Calculated properties

[hybrid DFT (HSE06)] WAlS3O (P-1) (remark: doubtful: the cell and its end members may not have kept one structure): energy of mixing ΔE_mix (reference states: WAlO4 and WAlS4, both in space group P21/c) = 156.2 meV/atom